Simulation summary

transition-state theory on ωB97M-V//r2SCAN+rVV10 run on a-TiO₂ with a surface OH coverage of 4.1 per nm², reaction O-H* + MoO2Cl2 → O-MoO2Cl* + HCl at a full inhibitor layer of trimethoxy(propyl)silane (bound by Si(nPr)(OMe)3 + H* → SiC5H13O2* + CH4O; 2.0 per nm²), less one molecule per cell,, in-plane cell area 1.46 nm², pressure of the gas 10 Pa (remark: not checked against measurements; one patch of a glass that a learned potential made; with estimated vibrations) finished: log10 of the net rate per site in s⁻¹ at 250 °C, ignoring competing reactions = 0.7, log10 of the net rate per site in s⁻¹ at 400 °C, ignoring competing reactions = 0.4, log10 of the net rate per site in s⁻¹ at 550 °C, ignoring competing reactions = 0.2
r2SCAN meta-GGA run on N₂TaTi in I4₁/amd, chemically ordered alloy finished: ΔHf = -1.50 eV atom⁻¹
r2SCAN+rVV10 run on bare Ru(0001), reaction [CHO2]* + HfCl4 → Cl* + [CHO2]HfCl3* at a full inhibitor layer of HCOOH (bound by HCOOH → CHO2* + ½ H2; 7.6 per nm²), less one molecule per cell,, 1.57 nm² cell finished: length of the reacting Hf–O bond in the transition-state structure = 2.19 Å, length of the reacting Hf–Cl bond in the transition-state structure = 3.95 Å, length of the reacting Cl–Ru bond in the transition-state structure = 2.29 Å
ωB97X-D3(BJ) run on the transition state of the gas-phase abstraction MoI4 + SiH3 → MoI3 + SiH3I, quartet path finished: breaking molybdenum–iodine bond distance = 2.64 Å, Mo–I Mayer BO (bond being broken) = 0.83, r_Si–I (forming bond) = 2.67 Å, Mayer's bond order for the nascent silicon-iodine bond = 0.65